## H at the 70° (10 -6 -4 1)/(8 -6 -2 -9) asymmetric GB in hcp Ru, minimum-energy arrangement found, solute density 7.94 atoms nm⁻²
PBEsol results
remark: not checked against measurements; the solute changed the boundary's structure; a lower structure may exist
per-solute average segregation energy vs. the ground-state site in bulk Ru, negative if bound: -0.34 eV